According to r²SCAN, a neutral N vacancy in Y2PtN2 in I4/mmm (25 atoms/cell) has an average outward relaxation of the first-neighbor shell around the defect of 0.037 Å and a largest host-atom relaxation distance of 0.227 Å. At the HSE level, a neutral Br vacancy (site 1 of 2) in CsSnFBr2 in P-1 (30 atoms/cell) shows an average outward relaxation of the first-neighbor shell around the defect of -0.354 Å and a largest host-atom relaxation distance of 0.775 Å. At the r²SCAN level, a neutral Ga vacancy (3-fold site) in Ba6Ga5N in R-3c (24 atoms/cell) shows an average outward relaxation of the first-neighbor shell around the defect of -0.013 Å and a largest host-atom relaxation distance of 0.096 Å. According to r²SCAN, a neutral Y vacancy in La2Y2Sn2O in I4/mmm (35-atom cell) has an average outward relaxation of the first-neighbor shell around the defect of 0.211 Å and a largest host-atom relaxation distance of 0.330 Å. At the r²SCAN level, a neutral Ba vacancy (9-fold site) in Ba8Pt5 in Amm2 (26 atoms/cell) shows an average outward relaxation of the first-neighbor shell around the defect of 0.029 Å and a largest host-atom relaxation distance of 0.694 Å. According to r²SCAN, a neutral Hf vacancy in ScHfN2 in R-3m (28 atoms/cell) has an average outward relaxation of the first-neighbor shell around the defect of 0.148 Å and a largest host-atom relaxation distance of 0.154 Å. According to r²SCAN, a neutral As-on-In antisite defect (site 2 of 3) in In3AlN3As in P3m1 (32 atoms/cell) has an average outward relaxation of the first-neighbor shell around the defect of -0.037 Å and a largest host-atom relaxation distance of 0.225 Å. According to r²SCAN, a neutral Sc vacancy (9-fold site) in Sc5Rh2Au in Fmmm (32 atoms/cell) has an average outward relaxation of the first-neighbor shell around the defect of -0.097 Å and a largest host-atom relaxation distance of 0.569 Å. At the r²SCAN level, a neutral Cu vacancy (next to 6 Cu and 6 Pt) in Pt2Cu3 in P4_2/m (40 atoms/cell) shows an average outward relaxation of the first-neighbor shell around the defect of -0.030 Å and a largest host-atom relaxation distance of 0.061 Å. According to r²SCAN, a neutral Al vacancy (site 2 of 3) in InAl3B2P6 in P3m1 (36 atoms/cell) has an average outward relaxation of the first-neighbor shell around the defect of -0.246 Å and a largest host-atom relaxation distance of 0.261 Å. At the r²SCAN level, a neutral Sb vacancy (site 3 of 3) in In5GaSb6 in P1 (36 atoms/cell) shows an average outward relaxation of the first-neighbor shell around the defect of -0.504 Å and a largest host-atom relaxation distance of 0.682 Å. At the r²SCAN level, a neutral Cu-on-As antisite (site 1 of 3) in Ca2Pt3CuAs4 in P-4m2 (30-atom cell) shows an average outward relaxation of the first-neighbor shell around the defect of 0.043 Å and a largest host-atom relaxation distance of 0.146 Å.